DFT results

MnNi<sub>5</sub>Sb (P4/mmm) / r²SCAN / interband ε2 (3 eV): 13 / interband ε2 (5 eV): 7.2
TlBi(SeO<sub>4</sub>)<sub>2</sub> (R-3) / HSE / theoretical least direct gap: 4.60 eV / theoretical band gap with spin-orbit coupling: 4.01 eV / theoretical least direct gap with spin-orbit coupling: 4.01 eV